{"compound": "ordered Hf0.5Ti0.5GeSi", "space_group": "C2", "system": "(100) face, 8.7 Å film", "method": "DFT (PBEsol)", "E_surf [J/m2]": 1.73}
{"compound": "Ga3P2Sb", "space_group": "P3m1", "system": "(11-20) surface, 7.9 Å film", "method": "rSCAN", "remark": "doubtful: it includes the strain energy of another functional's geometry", "E_surf [J/m2]": 0.59}
{"compound": "4H-ZnS", "system": "(10-10) face, 16.7 Å film", "method": "PET-OMat-S (machine-learned potential)", "E_surf [J/m2]": 0.52}
{"compound": "ordered Ge0.5SiSn0.5C", "space_group": "P3m1", "system": "(11-20) face, 7.1 Å film", "method": "MACE-MPA-0 (machine-learned potential)", "E_surf [J/m2]": 0.88}
{"compound": "ordered CdSe0.2Te0.8", "space_group": "R3m", "system": "(010) face, 9.1 Å film", "method": "r2SCAN meta-GGA", "remark": "doubtful: it includes the strain energy of another functional's geometry", "E_surf [J/m2]": 0.25}
{"compound": "hcp Hf", "space_group": "P63/mmc", "system": "(11-20) face, 4.8 Å film", "method": "optB88-vdW", "remark": "doubtful: it includes the strain energy of another functional's geometry", "E_surf [J/m2]": 2.07}
{"compound": "ordered GaP0.8As0.2", "space_group": "Cm", "system": "(010) face, 3.9 Å film", "method": "MACE-MPA-0+D3(BJ) (machine-learned potential)", "E_surf [J/m2]": 0.89}
{"compound": "Co3Ni2Si10", "space_group": "C2/m", "system": "(100) surface, 11.0 Å film", "method": "DFT-LDA", "remark": "doubtful: it includes the strain energy of another functional's geometry", "E_surf [J/m2]": 2.09}